First-principles data

## HfGeO4 (space group P-421m, tetragonal), on the lattice of HfTiO4
PBEsol results
mean distance to the nearest neighbour: 1.950 Å
mean distance from the Ge site to its 6 nearest neighbours: 1.951 Å